Calculated properties

SrSi/β-Ga2O3(010)
functional: r2SCAN meta-GGA
interface energy: -0.92 J/m²

cubic SrF2(111)/rhombohedral KLaS2(0001) heterostructure
functional: r2SCAN+rVV10 with HSE06 band edges
valence offset (film less substrate): -4.63 eV
conduction offset (film less substrate): 1.00 eV

cubic RuAl(110) contact to trigonal GeO2(10-11)
functional: r2SCAN+rVV10 with HSE06 band edges
remark: this method failed a lab check: a barrier's change between two metals on one substrate
electron barrier: 0.99 eV
hole barrier: 4.44 eV

NaNbO3/CaHfO3 interface, coherently strained to (001)-oriented SrTiO3
functional: a dielectric-dependent hybrid+SOC
hole barrier from the first layer into the second: 0.204 eV
calculated first layer's gap: 3.481 eV
calculated second layer's gap: 6.712 eV